Computed values

tetragonal Pd<sub>6</sub>NiSn (P4/mmm) | PET-OMat-S (machine-learned potential) | elastic constant C44 65.17 GPa | Poisson's ratio (Hill average) 0.377 | longitudinal speed of sound in a polycrystal 4.372 km/s | transverse speed of sound in a polycrystal 1.944 km/s | elastic Debye temperature 262.6 K
Mg2GeO4 (I-42d) | MACE-MPA-0 (machine-learned potential) | elastic constant C44 60.82 GPa | Poisson's ratio (Hill average) 0.319
tetragonal V<sub>2</sub>Fe<sub>3</sub>Al (P4/mmm) | PET-OMat-S (machine-learned potential) | elastic constant C44 98.54 GPa | Poisson's ratio (Hill average) 0.287 | longitudinal speed of sound in a polycrystal 6.652 km/s | transverse speed of sound in a polycrystal 3.635 km/s | elastic Debye temperature 530.5 K
Hf4Ru5In (P4/mmm) | MACE-MPA-0 (machine-learned potential) | elastic constant C44 83.37 GPa | Poisson's ratio (Hill average) 0.284 | longitudinal speed of sound in a polycrystal 4.902 km/s | transverse speed of sound in a polycrystal 2.692 km/s | elastic Debye temperature 347.4 K